Calculated properties

1. Ni(EtCp) adsorbed on Al-terminated NiAl(100): r²SCAN+rVV10//rev-vdW-DF2 (remark: the same calculation in rev-vdW-DF2 missed its lab check) formation energy (reference species: Ni(s), CH4(g), H2(g)) 5.25 eV
2. COOH adsorbed on Ir(111) precovered with 7.8 CO per nm², 1.03 nm² cell: optB88-vdW//rev-vdW-DF2 (remark: the same calculation in rev-vdW-DF2 missed its lab check on clean surfaces; the layer rearranges into a higher form than its reference, and a lower one may exist) formation energy w.r.t. H2O(g) + CH4(g) + H2(g) 1.46 eV, change in adsorbate binding energy from the clean surface (positive = weakened, negative = strengthened) 0.48 eV
3. adsorbed SiH3SiHSiH3 on the Co/Si-terminated (100) surface of CoSi at a cyclopentadienyl precoverage of 1.9 nm⁻², A = 1.56 nm²: rev-vdW-DF2 (remark: this method missed its lab check on clean surfaces) formation energy referenced to gas-phase SiH4 and H2 -3.19 eV
4. Al vacancy near the Si3N4/polar-Al0.25Ga0.75N interfaces, 3.9 Å into the Al0.25Ga0.75N from interface 2, the N face, (000-1), of Al0.25Ga0.75N against Si3N4, at a site bonded to 4 N, Fermi level at the VBM of Al0.25Ga0.75N, against fcc Al: HISS (remark: one site in one model; the defect moves or rebonds away from this site; a hybrid's energy for a metal is a doubtful reference; not checked against measurements) formation energy, charge state +3 5.85 eV, formation energy, charge state +2 7.29 eV
5. interstitial O in amorphous InGaZnO4 (cooled at 270 K/ps), at a site where it rests at charge 0 as a peroxide ion, with O bonded to In at 2.15 Å, In at 2.21 Å, Zn at 2.36 Å, and O bonded to Zn at 1.99 Å, Zn at 2.12 Å, Fermi level at the conduction band minimum, against ½O2: HSE06 (relaxed in HSE06) (remark: a learned potential made the glass; not checked against measurements, and a related check on crystals missed; one site in one model) formation energy of the defect in the 0 charge state 0.70 eV, formation energy of the defect in the -2 charge state -1.14 eV
6. interstitial H in amorphous In-Al-Zn-O with an In:Al:Zn atomic ratio of 3:1:2, mean over sites, Fermi level at the conduction band minimum, against ½H2: HISS (remark: a learned potential made the glass; not checked against measurements; some of its traps are shallow in r2SCAN, and may ionise in a larger cell) formation energy of the defect in the -1 charge state 0.25 eV
7. interstitial O in amorphous Ga-Zn oxide (Ga:Zn = 5:1), at a site where it rests at charge 0 as a peroxide ion, with O bonded to Ga at 1.98 Å, Zn at 2.02 Å, and O bonded to Ga at 1.89 Å, Zn at 2.06 Å, Fermi level at the conduction band minimum, against ½O2: HSE06 (relaxed in HSE06) (remark: a learned potential made the glass; not checked against measurements, and a related check on crystals missed; one site in one model; includes a lasting rearrangement of the glass) formation energy of the defect in the 0 charge state 0.90 eV
8. an In vacancy near the interface of Al2O3 on As-terminated In0.5Ga0.5As(001), 8.4 Å into the In0.5Ga0.5As from interface 2, the lower As-terminated (001) face of In0.5Ga0.5As against Al2O3, at a site bonded to 4 As, Fermi level at the VBM of In0.5Ga0.5As, against tetragonal In: HISS (remark: one site in one model; the defect moves or rebonds away from this site; a hybrid's energy for a metal is a doubtful reference; not checked against measurements) formation energy, charge state +3 2.80 eV, formation energy, charge state +2 3.26 eV, formation energy, charge state 0 4.27 eV
9. interstitial O near the interface of amorphous Al2O3 on amorphous In3GaZn2O8, 2.4 Å into the amorphous In3GaZn2O8 from interface 1, bonded to 2 Ga + 1 O at charge +2, bonded to 2 Ga + 1 Zn at charge -2, Fermi level at the VBM of amorphous In3GaZn2O8, against O2 molecules: HSE06 (remark: one site in one model; not converged with the cell's size; not checked against measurements) formation energy, charge state +2 -0.32 eV
10. interstitial O in amorphous In-Ga-Zn-O with an In:Ga:Zn atomic ratio of 3:2:1, mean over sites, Fermi level at the conduction band minimum, against ½O2: HSE06 (relaxed in HSE06) (remark: a learned potential made the glass; not checked against measurements, and a related check on crystals missed) formation energy of the defect in the -2 charge state -0.89 eV
11. near-interfacial O vacancy in the HfO2/InP(001) heterostructure (In-terminated substrate), 3.3 Å into the amorphous HfO2 from interface 1, the upper cation-terminated (001) face of InP against HfO2, at a site bonded to 4 Hf, Fermi level at the VBM of InP, against O2 molecules: HSE06 (remark: one site in one model; not checked against measurements) formation energy, charge state +1 4.05 eV, formation energy, charge state 0 6.02 eV
12. oxygen vacancy near the Al2SiO5/GaN(0001) interface, 3.7 Å into the amorphous Al2SiO5 from interface 2, the N face, (000-1), of GaN against Al2SiO5, at a site bonded to 1 Al + 1 Si, Fermi level at the VBM of GaN, against O2 molecules: r2SCAN (remark: one site in one model; includes a wider rearrangement of the stack; not converged with the cell's size; a lower structure may be missing; not checked against measurements) formation energy, charge state +2 0.08 eV